Computed values

According to r2SCAN, NiNb₄P(001) in P4/mcc, #124 (outermost layer a half layer of NiP, subsurface 4 Nb) has an E_vac − EF of 4.3 eV.
According to r2SCAN, dilute-limit Al incorporation in rocksalt titanium mononitride in Fm3̄m, #225 (remark: it replaces Ti; with a chemical potential of -2.86 eV for the replaced atom) has a solution enthalpy referenced to the pure solute element of -1.26 eV.
At the HSE06 level, a random solid solution of ScₓDy₁₋ₓAlO₃ (x = 0.75) in Pnma, #62 (remark: 4f levels left out) shows a band gap to the lowest conduction band at (0, 0.5, 0.5) on the Brillouin zone boundary of 6.66 eV, a conduction band edge near k = (0, 0, 0.27) relative to the VBM of 6.66 eV, a conduction band edge near k = (0, 0.43, 0) relative to the VBM of 6.68 eV, a conduction band edge near k = (0, 0, 0.13) relative to the VBM of 6.74 eV, a conduction band edge near k = (0.33, 0, 0) relative to the VBM of 6.75 eV and a band gap to the lowest conduction band at (0.5, 0, 0) on the Brillouin zone boundary of 6.77 eV.
According to HSE06, a Na-on-Sb substitution in orthorhombic antimony triselenide (4c position, (x, y, z) = (0.03, 0.25, 0.17)) (remark: further charges may be stable) has a (0/2-) thermodynamic transition level above the valence band edge of 0.48 eV and a (0/2-) thermodynamic transition level below the conduction band edge of 0.97 eV.
At the r2SCAN level, PtCu₂Y₂Ba₃O₁₀(100) in C2/m, #12 (outermost layer YO₂, subsurface O) shows a specific surface energy of 1.2 J m⁻².
At the r²SCAN with HSE06 band edges level, Mg on the Li site in RuMg₂LiH₇ in P6₃/mmc, #194 (atomic chemical potentials pinned by the products of host decomposition) shows a midgap formation energy of -0.87 eV.
At the r²SCAN+rVV10 level, the (103) surface of alpha-SnO in P4/nmm (ending in Sn over O) shows an out-of-plane displacement of outer tin atoms (positive away from the slab centre) of 0.06 Å.
According to r²SCAN+rVV10, O and S on each other's sites in Te2SO7 in Pmn21 (charge: 0) (remark: ends as another defect, in which an exchanged atom lies far from the site that it was given) has a site-exchange energy for two neighboring atoms of 9.30 eV.
At the r²SCAN+rVV10 level, AgCuBa₃ in C2/m, #12 shows a calculated Eg (monolayer) of 0.00 eV.
According to r2SCAN, Mn₄BaO₈ in I4/m, #87 has a nearest-neighbour bond length d(Mn–O) of 1.86 Å and a nearest-neighbour bond length d(Ba–O) of 2.82 Å.
According to r2SCAN, ZrCu₂Te₂S(100) in C2/m, #12 (outermost layer Cu, subsurface TeS) has a specific surface energy of 0.2 J m⁻².
According to r2SCAN, HgMgO₂(112̄0) in R3̄m, #166 (outermost layer HgMgO2, subsurface HgMgO2) has a calculated surface gap of 2.40 eV.
According to r2SCAN, a neutral Mg vacancy defect in ZnAg₂Mg in Fm3̄m, #225 (magnesium-rich environment) has an E_f of 0.5 eV.
At the r2SCAN level, Bi₂TeO₆(110) in Cmce, #64 (outermost layer O, subsurface Bi) shows a specific surface energy of 1.0 J m⁻².
According to r²SCAN+U, a neutral Bi vacancy in BiMnVO5 in P-1 (Bi-rich) has an E_f of 3.4 eV.
According to r2SCAN, dilute-limit Al incorporation in AlB2-type zirconium diboride (remark: it replaces Zr; with a chemical potential of -3.19 eV for the replaced atom) has a solution enthalpy referenced to the pure solute element of 0.39 eV.